First-principles data

LAK on r2SCAN geometries run on reduced-density amorphous InGaZnO₄ (ρ = 5.53 g cm⁻³), In atom (bonded to 4 O and 1 H; to 5 O without the defect; 1.90 Å from the defect) at an O vacancy holding one H (charge -1; as H on metal; the missing O was bonded to 1 In and 2 Ga; nearest metals Ga at 1.6 Å, In at 2.1 Å, Ga at 2.5 Å, Zn at 3.4 Å and In at 3.5 Å) (remark: such values missed their lab check, which had only other elements; a learned potential made the glass; metals trap two of the electrons, and in HSE06 such forms are almost never as stable as charge +1; includes a lasting rearrangement of the glass) finished: C_Q(¹¹⁵In) = 182 MHz